First-principles data

Q: What does PET-MAD give for B32 LiCd (temperature: 600)?
A: The difference between the largest and the smallest expansion along the cell's axes, from 300 K to 600 K, in dynamics under a universal potential is 0.0 10⁻⁶/K.